DFT results

HISS+SOC gives monoclinic C2Cl3N in P2_1/c (external pressure of 1.5 GPa) a theoretical band gap E_g of 6.55 eV.

HISS+SOC gives Zn2In2GaGe in P1 a theoretical band gap E_g of 0.00 eV.